Computed values

Compound, Case, Method, Remark, Result
gas-phase reaction Ti(NMe2)4(PH3) → Ti(NMe2)4 + PH3, -, ωB97M(2)//PBE0-D3(BJ), not checked against measurements; a ligand is only loosely held, BDE_298 10.4 kJ/mol
gas-phase reaction MgBr2 → MgBr + Br, -, CCSD(T)//PBE0-D3(BJ), not checked against measurements, BDE_298 397.0 kJ/mol
gas-phase reaction ZnCl(SMe) → ZnCl + SMe, -, r2SCAN-D4//PBE0-D3(BJ), not checked against measurements, BDE_298 309.4 kJ/mol
gas-phase reaction TeMe(NHMe) → TeMe + NHMe, -, ωB97M-V//PBE0-D3(BJ), not checked against measurements; spin-orbit coupling is treated only roughly, BDE_298 188.1 kJ/mol; reaction Gibbs free energy at 298 K and 1 bar 141 kJ/mol; reaction Gibbs free energy at 500 K and 1 bar 108 kJ/mol; reaction Gibbs free energy at 700 K and 1 bar 76 kJ/mol
the gas-phase reaction GaMe → Ga + Me, -, r2SCAN-D4//PBE0-D3(BJ), not checked against measurements, BDE_298 245.3 kJ/mol
the gas-phase reaction TaF5(PH3) → TaF5 + PH3, -, ωB97M(2)//PBE0-D3(BJ), not checked against measurements, BDE_298 59.7 kJ/mol
gas-phase reaction Pb(NMe2) → Pb + NMe2, -, PBE0-D3(BJ), not checked against measurements; spin-orbit coupling is treated only roughly, "BDE_298 135.1 kJ/mol; reaction entropy ΔSr (298 K, 1 bar) 121 J/(mol K)"
gas-phase reaction InMe2(NC4H8) → InMe2 + NC4H8, NC4H8: pyrrolidino, r2SCAN-D4//PBE0-D3(BJ), not checked against measurements, BDE_298 229.8 kJ/mol